First-principles data

Formula & System & Functional & Shortest center-to-ligand Sc-C distance [Å] & Center-to-ligand d_max(Sc–C) [Å] & Minimum C-Sc-C angle [°] & Maximum C-Sc-C angle [°] \\
\hline
gaseous ScEt3⁺ & doublet, cation of: triethylscandium & ωB97X-D3(BJ) & 2.100 & 2.527 & 115 & 120 \\